Crystal  Symmetry  Case  Functional  Remark  ⁶⁹Ga isotropic hyperfine coupling [MHz]  ⁶⁹Ga anisotropic hyperfine parameter b (A∥ = a + 2b) [MHz]
zinc-blende GaP  F-43m  Si on Ga's site next to a vacancy of P, charge -1, spin 1/2, about C1 symmetry, nucleus: Ga with 3 P at 2.39 to 2.41 Å, with the most spin  PBEsol on HSE06 geometries  a lower, rearranged state exists; the isotropic part lacks core polarization  1936  57.8
wurtzite GaN  -  S_N-Li_Ga associate, charge +1, spin 1, about Cs symmetry, nucleus: Ga with 4 N at 1.92 to 1.98 Å, 1.98 Å from the atom with the most spin, mean of 2 alike  PBEsol on HSE06 geometries  the isotropic part lacks core polarization  -35.9  1.42
beta-Ga2O3  -  Rh_Ga center, charge +2, spin 1, on the Ga site with 6 O at a mean 2.00 Å, about Cs symmetry, nucleus: Ga with 4 O at 1.81 to 1.91 Å, 3.38 Å from the atom with the most spin, mean of 2 alike  DD-PBE0 on HSE06 geometries  the isotropic part lacks core polarization  -11.0  1.19
cubic GaAs  -  Si_Ga-O_As associate, charge +1, spin 1/2, about C1 symmetry, nucleus: Ga with 3 As at 2.40 to 2.42 Å, 4.14 Å from the atom with the most spin  r2SCAN on HSE06 geometries  this charge is never the stable one; the isotropic part lacks core polarization; in a test radical the isotropic part was over 25% off the all-electron value  55.6  16.7
HfZrO4  Pc  Ga on Hf's site next to interstitial H, polar orthorhombic phase, Hf and Zr in alternate (001) planes, charge +1, spin 1/2, about C1 symmetry, nucleus: Ga with 5 O at 1.92 to 2.01 Å and 1 H at 2.15 Å, part of the defect, 2.5 Å from the atom with the most spin  DD-PBE0 on HSE06 geometries  a lower, rearranged state exists; the isotropic part lacks core polarization  -29.9  0.97